DFT results

Formula	Space group	Case	Functional	C$_Q$(¹⁴N) [MHz]	net unpaired spin inside the atomic Voronoi polyhedron [electrons]
β-Si$_3$N$_4$	#176	defect pair of magnesium on the silicon site and a nitrogen vacancy defect (MgSi–VN), charge -2, spin 1/2, on the N site with 3 Si at a mean 1.73 Å, about Cs symmetry, nucleus: N with 3 Si at 1.72 to 1.78 Å, 1.78 Å from the atom with the most spin	r2SCAN on HSE06 geometries	-2.29	0.009